Simulation summary

[r2SCAN] InAuZr (P63/mmc, hexagonal): electron-phonon resistivity at 300 K = 37.0 μΩ·cm
[PBEsol] AgRh2Y3 (P4/mmm, tetragonal): electron-phonon resistivity at 300 K = 14.5 μΩ·cm
[PBEsol] V5Nb (P-3m1, trigonal) (remark: doubtful): electron-phonon resistivity at 300 K = 40.6 μΩ·cm
[PBEsol] Al3CuNiCo (P3m1, trigonal), (11-20) in-plane biaxial strain of -0.8%: electron-phonon resistivity at 300 K = 8.6 μΩ·cm
[PBEsol] Ta3Ru2In3 (P-62m) (remark: doubtful): electron-phonon resistivity at 300 K = 186.3 μΩ·cm
[r2SCAN] Au2LaBaAs2 (P-3m1, trigonal): electron-phonon resistivity at 300 K = 153.4 μΩ·cm
[PBEsol] GaNi2La (R-3m, rhombohedral): electron-phonon resistivity at 300 K = 22.2 μΩ·cm
[r2SCAN] Y2S (P63mc) (remark: doubtful): electron-phonon resistivity at 300 K = 133.3 μΩ·cm
[PBEsol] InAg2Ba2 (Immm, orthorhombic): electron-phonon resistivity at 300 K = 44.7 μΩ·cm
[PBEsol] AuNi2MgN (P4/mmm, tetragonal): electron-phonon resistivity at 300 K = 31.5 μΩ·cm
[r2SCAN] Nb4B2SnGe (P-6m2, hexagonal): electron-phonon resistivity at 300 K = 33.4 μΩ·cm
[r2SCAN] W3Nb2Ta (Amm2, orthorhombic): electron-phonon resistivity at 300 K = 7.7 μΩ·cm
[r2SCAN] Mo3N (P6322, hexagonal): electron-phonon resistivity at 300 K = 66.5 μΩ·cm
[r2SCAN] VZrTaN3 (P3, trigonal): electron-phonon resistivity at 300 K = 60.4 μΩ·cm
[r2SCAN] Au (Fm-3m), -1.5% uniaxial strain along [001] (remark: doubtful: the k-mesh, or the interpolation on it, may be too coarse): electron-phonon resistivity at 300 K = 2.9 μΩ·cm [expt.: unstrained Au (Fm-3m): resistivity = 2.35 μΩ cm (bulk)]
[PBEsol] Y2AgSn (Fm-3m): electron-phonon resistivity at 300 K = 85.9 μΩ·cm
[r2SCAN] Ti2PdAl8 (P4/mmm): electron-phonon resistivity at 300 K = 32.2 μΩ·cm
[PBEsol] Mo2H (I41/amd, tetragonal), fixed V2H cell: electron-phonon resistivity at 300 K = 42.1 μΩ·cm
[PBEsol] ZnNiRhLa (R3m, rhombohedral): electron-phonon resistivity at 300 K = 33.0 μΩ·cm
[r2SCAN] LaAl (I4/mmm): electron-phonon resistivity at 300 K = 83.9 μΩ·cm
[PBEsol] Al4Ir5Ta (P4/mmm, tetragonal): electron-phonon resistivity at 300 K = 4.8 μΩ·cm
[r2SCAN] Ti2Al (Immm): electron-phonon resistivity at 300 K = 24.6 μΩ·cm
[r2SCAN] Pd3PtGe2Si2 (Amm2, orthorhombic), fixed PtNi3Ge2Si2 cell: electron-phonon resistivity at 300 K = 8.9 μΩ·cm
[PBEsol] W2GeSi3 (P4mm): electron-phonon resistivity at 300 K = 13.8 μΩ·cm
[r2SCAN] InRh3Mg3 (R-3m, rhombohedral): electron-phonon resistivity at 300 K = 10.2 μΩ·cm
[PBEsol] Zn2Ir4TaHf (P4/mmm, tetragonal): electron-phonon resistivity at 300 K = 8.1 μΩ·cm
[PBEsol] AgAu3Sc2 (P4mm, tetragonal): electron-phonon resistivity at 300 K = 10.6 μΩ·cm
[PBEsol] SnPd2Ca2 (Immm, orthorhombic): electron-phonon resistivity at 300 K = 15.7 μΩ·cm
[r2SCAN] RuO2 (P42/mnm), +1.8% shear strain between [110] and [001]: electron-phonon resistivity at 300 K = 32.4 μΩ·cm [expt.: unstrained RuO2 (P42/mnm): resistivity = 50 μΩ cm (approximate value)]
[PBEsol] Ti2NbZrN4 (Pmm2, orthorhombic): electron-phonon resistivity at 300 K = 23.7 μΩ·cm
[r2SCAN] AlInCu2Ni2Ti2 (P-4m2, tetragonal): electron-phonon resistivity at 300 K = 35.4 μΩ·cm
[r2SCAN] AuCaBa3 (Pm-3m, cubic): electron-phonon resistivity at 300 K = 41.9 μΩ·cm